tetragonal LaPdZnPb2 (space group I-4m2, #119) / DFT-HSE06 (remark: without LO-TO splitting) / highest-frequency Γ mode without LO–TO splitting 156 cm^-1
tetragonal NiAgIn4 (space group P4/mmm, #123), P = 3 GPa / HISS (remark: without LO-TO splitting) / highest-frequency Γ mode without LO–TO splitting 203 cm^-1